Simulation summary

Ge4 V1 W1 (P4/mmm), (110) facet, d<sub>slab</sub> = 4.6 Å
functional: SevenNet-l3i5 (machine-learned potential)
surface energy σ: 0.76 J m-2

As2 Ga1 In1 (Pmc2<sub>1</sub>), (010) facet, d<sub>slab</sub> = 7.2 Å
functional: r2SCAN
surface energy σ: 0.55 J m-2

Mo2 Ta5 (R-3m), (0001) facet, d<sub>slab</sub> = 6.5 Å
functional: HSE06
remark: doubtful: it includes the strain energy of another functional's geometry
surface energy σ: 3.72 J m-2

Al1 Pt2 Y1 (R-3m), (11-20) facet, d<sub>slab</sub> = 8.7 Å
functional: MS-PBEl
remark: doubtful: it includes the strain energy of another functional's geometry
surface energy σ: 1.53 J m-2

Co2 Pd1 Sc3 (P4/mmm), (110) facet, d<sub>slab</sub> = 6.7 Å
functional: SevenNet-0 (machine-learned potential)
surface energy σ: 1.32 J m-2

HfTiAg2 (P4mm), (110) surface, 7.1 Å film
functional: PBEsol
surface energy σ: 1.80 J m-2

In1 S1 Sc2 (R3m), (11-20) facet, d<sub>slab</sub> = 3.5 Å
functional: MACE-MPA-0 (machine-learned potential)
surface energy σ: 0.96 J m-2

Al2 Mo1 Rh3 (P4/mmm), (110) facet, d<sub>slab</sub> = 4.0 Å
functional: vdW-DF-cx
remark: doubtful: it includes the strain energy of another functional's geometry
surface energy σ: 2.72 J m-2

Cd4 S5 Zn1 (Imm2), (010) facet, d<sub>slab</sub> = 10.2 Å
functional: HSE06
surface energy σ: 0.41 J m-2

Bi1 P1 Sc2 (R3m), (11-20) facet, d<sub>slab</sub> = 7.4 Å
functional: PBEsol
surface energy σ: 1.19 J m-2

Br3 Cs1 Mg1 (P6<sub>3</sub>/mmc), (10-10) facet, d<sub>slab</sub> = 6.5 Å
functional: HSE06
surface energy σ: 0.08 J m-2

Ca1 In2 La1 Rh4 (P-6m2), (11-20) facet, d<sub>slab</sub> = 4.5 Å
functional: r2SCAN
surface energy σ: 1.10 J m-2

Co2 Ni2 Ru3 (Cm), (010) facet, d<sub>slab</sub> = 3.9 Å
functional: HSE06
remark: doubtful: it includes the strain energy of another functional's geometry
surface energy σ: 2.09 J m-2

Cs2PdS2 (Immm), (010) surface, 14.7 Å film
functional: SevenNet-0 (machine-learned potential)
surface energy σ: 0.30 J m-2

La3 Y2 (R-3m), (10-11) facet, d<sub>slab</sub> = 9.3 Å
functional: HSEsol
remark: doubtful: it includes the strain energy of another functional's geometry
surface energy σ: 1.03 J m-2

CaLa2Zn (P4mm), (110) surface, 5.2 Å film
functional: rev-vdW-DF2
remark: doubtful: it includes the strain energy of another functional's geometry
surface energy σ: 0.77 J m-2

monoclinic ZrO<sub>2</sub> (P2<sub>1</sub>/c), (110) facet, d<sub>slab</sub> = 7.3 Å
functional: optB88-vdW
remark: doubtful: it includes the strain energy of another functional's geometry
surface energy σ: 1.55 J m-2
experiment: ZrO2 (monoclinic, P21/c): mean surface energy = 1.9 J/m² (surface enthalpy, derived from experimental data)

Ir5 Rh4 (I4/mmm), (001) facet, d<sub>slab</sub> = 3.8 Å
functional: HSE06
remark: doubtful: it includes the strain energy of another functional's geometry
surface energy σ: 3.00 J m-2

V3W2Al (P4/mmm), (101) surface, 11.7 Å film
functional: HSE06
remark: doubtful: it includes the strain energy of another functional's geometry
surface energy σ: 3.21 J m-2

Mo4 Nb1 W2 (I4mm), (100) facet, d<sub>slab</sub> = 7.9 Å
functional: PET-OMat-S (machine-learned potential)
surface energy σ: 3.37 J m-2

In4 P4 S1 Zn1 (R3m), (11-20) facet, d<sub>slab</sub> = 8.2 Å
functional: PET-OMAD-S (machine-learned potential)
surface energy σ: 0.62 J m-2

Pd1 Sc2 Zr1 (P4/mmm), (110) facet, d<sub>slab</sub> = 11.6 Å
functional: PBEsol
surface energy σ: 1.39 J m-2

Nb6PtGa (I4/mmm), (100) surface, 4.8 Å film
functional: HSE12s
remark: doubtful: it includes the strain energy of another functional's geometry
surface energy σ: 2.15 J m-2

Co1 Ni2 Ta1 (I-4m2), (100) facet, d<sub>slab</sub> = 9.1 Å
functional: r2SCAN
surface energy σ: 3.06 J m-2

As2 Cu2 U1 (P-3m1), (11-20) facet, d<sub>slab</sub> = 4.0 Å
functional: HSE06
remark: doubtful: it includes the strain energy of another functional's geometry
surface energy σ: 0.84 J m-2

Ag1 O2 Rb1 (C2/c), (100) facet, d<sub>slab</sub> = 6.5 Å
functional: PBEsol
surface energy σ: 0.27 J m-2

Mn (Cmcm), (001) facet, d<sub>slab</sub> = 13.1 Å
functional: r2SCAN
remark: doubtful
surface energy σ: 3.33 J m-2

Ru1 V8 (I4/mmm), (101) facet, d<sub>slab</sub> = 11.2 Å
functional: r2SCAN
surface energy σ: 2.98 J m-2

F5 Ni1 Y1 (C2/c), (100) facet, d<sub>slab</sub> = 8.1 Å
functional: r2SCAN+rVV10
remark: not the ground state
surface energy σ: 1.00 J m-2

Cr1 Rh2 Te4 (C2/m), (110) facet, d<sub>slab</sub> = 11.3 Å
functional: PBEsol
surface energy σ: 0.78 J m-2

Ir1 Pt8 (I4/mmm), (100) facet, d<sub>slab</sub> = 8.3 Å
functional: r2SCAN+SOC
surface energy σ: 2.08 J m-2

I5 Li1 Na4 (Immm), (100) facet, d<sub>slab</sub> = 4.4 Å
functional: PET-OMat-S (machine-learned potential)
surface energy σ: 0.13 J m-2